At the PBEsol level, B2 AgMg in No. 221 (biaxially strained by +3% in the (001) plane, cell otherwise fixed) shows a near-Fermi-level density of states (DOS, window half-width ≈ 0.2 eV) of 0.292 states/eV per atom and an avg. Fermi velocity vF of 12.42 10⁵ m/s.
At the PBEsol level, TaWAs2 in Pmm2 (-3.6% biaxial strain in the (100) plane, other dimensions held) shows a near-Fermi-level density of states (DOS, window half-width ≈ 0.2 eV) of 0.365 states/eV per atom, an avg. Fermi velocity vF of 4.642 10⁵ m/s, an E_strained − E_unstrained of 74.89 meV per atom and a ⟨σ∥⟩ (tension positive) of -22.04 GPa.
At the PBE level, SiC in Pmma shows a near-Fermi-level density of states (DOS, window half-width ≈ 0.2 eV) of 0.196 states/eV per atom and an avg. Fermi velocity vF of 8.067 10⁵ m/s.
According to LDA, L11 CuPt in No. 166 (biaxially strained by +1% in the (0001) plane) (remark: doubtful) has a near-Fermi-level density of states (DOS, window half-width ≈ 0.2 eV) of 0.426 states/eV per atom.
At the PBEsol level, CuGaKAs2 in No. 115 (remark: doubtful) shows a near-Fermi-level density of states (DOS, window half-width ≈ 0.2 eV) of 0.190 states/eV per atom.
According to rVV10, Pt3SSe5 in No. 156 (biaxially strained by +1% in the (0001) plane) has a near-Fermi-level density of states (DOS, window half-width ≈ 0.2 eV) of 0.216 states/eV per atom.
According to PBE, LiAg2H6 in P321 has a near-Fermi-level density of states (DOS, window half-width ≈ 0.2 eV) of 0.123 states/eV per atom.
According to r2SCAN+rVV10, Ru3MoHf2Si3 in No. 38 has a near-Fermi-level density of states (DOS, window half-width ≈ 0.2 eV) of 0.558 states/eV per atom.
According to LDA, TaMoP2Cl2 in P-6m2 has a near-Fermi-level density of states (DOS, window half-width ≈ 0.2 eV) of 0.638 states/eV per atom.
According to PBE, NbBiCa2O6 in No. 123 (remark: doubtful) has a near-Fermi-level density of states (DOS, window half-width ≈ 0.2 eV) of 0.143 states/eV per atom.
At the PW91 level, D022 titanium trialuminide in No. 139 shows a near-Fermi-level density of states (DOS, window half-width ≈ 0.2 eV) of 0.448 states/eV per atom and an avg. Fermi velocity vF of 4.526 10⁵ m/s.
At the vdW-DF-C09 level, Bi8AuPd in No. 21 (fixed PdAuSn8 cell) shows a near-Fermi-level density of states (DOS, window half-width ≈ 0.2 eV) of 0.515 states/eV per atom.
At the LDA (VWN) level, rock salt hafnium nitride in No. 225 shows a near-Fermi-level density of states (DOS, window half-width ≈ 0.2 eV) of 0.302 states/eV per atom and an avg. Fermi velocity vF of 10.99 10⁵ m/s.
At the LDA level, ZrRuSi in P-62m shows a near-Fermi-level density of states (DOS, window half-width ≈ 0.2 eV) of 0.442 states/eV per atom.
At the PBEsol level, Fe6GaSn in P-6m2 (at 2.5 GPa) shows a near-Fermi-level density of states (DOS, window half-width ≈ 0.2 eV) of 0.581 states/eV per atom, a spin polarization P close to the Fermi level of -27.70 % and a largest local spin magnetic moment μ_spin of 2.221 μB.
At the PW91 level, Cu2AgPt in No. 3 (fixed NiAgCu2 cell) shows a near-Fermi-level density of states (DOS, window half-width ≈ 0.2 eV) of 0.338 states/eV per atom.